1. Ni₂Pt₅ (I4/mmm), +1.5% uniaxial deformation along [110]: DFT (r2SCAN) DOS within ~0.2 eV of EF 1.196 states/eV per atom, spin polarization near the Fermi level -25.87 %, maximum spin magnetic moment on a single atom 0.823 μ_B
2. CdGeS2 (P4/mmm): LAK DOS within ~0.2 eV of EF 0.029 states/eV per atom